DFT results

| formula | case | functional | remark | In 1s binding energy shift in the initial-state approximation, relative to the In mean in the pristine film [eV] | ΔE$_B$(In 1s, initial state) with respect to the same site in the defect-free cell [eV] |
|---|---|---|---|---|---|
| amorphous InGaZnO$_4$ with a low mass density of 5.24 g cm⁻³ | In atom (with a share of the trapped electrons; neighbours O at 2.16, 2.25, 2.30 and 2.39 Å; nearest metal In at 3.04 Å; 5.12 Å from the defect) at an O vacancy holding one H (charge -1; as H on metal; the missing O was bonded to 1 In, 1 Ga and 1 Zn; nearest metals Ga at 1.8 Å, Zn at 2.1 Å, In at 2.3 Å, Zn at 2.9 Å and Zn at 3.2 Å) | r2SCAN | not checked against measurements; a learned potential made the glass; it may ionize in a larger cell; metals trap two of the electrons, and in HSE06 such forms are almost never as stable as charge +1; without the cell's charged background, about 0.2 eV higher per unit of positive charge; with the core hole its sign may differ | -0.02 | -0.16 |